Calculated properties

Compound, Space group, Theory, Volume per atom [Å³ per atom]
In₃PuCl₆ (indium plutonium chloride), P2₁/c, r²SCAN+U, 32.3
Sc-Mn-Zn compound Sc₂MnZn₃, P6₃/mmc, DFT (r2SCAN), 16.8
Sr-Rh compound Sr₈Rh₅, Pm-3m, DFT (r2SCAN), 29.3
Ba₂Rh₆SnAs (barium rhodium tin arsenide), R-3, DFT (r2SCAN), 21.0
BaHfGeO₅, C2/c, DFT (r2SCAN), 14.9
Sc5Pd6In, Immm, DFT (r2SCAN), 17.8
FeGe₂O₄, P4₁22, r²SCAN+U, 11.9
Ba-Mg-Al compound Ba₄Mg₃Al, P4/mmm, DFT (r2SCAN), 40.2
Cr-Mn-Cu-Au compound CrMnCuAu, I-4m2, DFT (r2SCAN), 14.6
Ir3Sn2Ge2, C2/m, DFT (r2SCAN), 18.5
Ta-Rh-Ir compound Ta₅RhIr₄, P4/mmm, DFT (r2SCAN), 15.8
MnPdP (manganese palladium phosphide), P4/nmm, DFT (r2SCAN), 13.3
Ba-La-Zn compound BaLa₂Zn₆, P6/mmm, DFT (r2SCAN), 24.2
GeSCl, Cm, r²SCAN+rVV10, 26.4
Fe3B, P42/n, DFT (r2SCAN), 9.9
Sc₂IrSi₂ (scandium iridium silicide), C2/m, DFT (r2SCAN), 17.0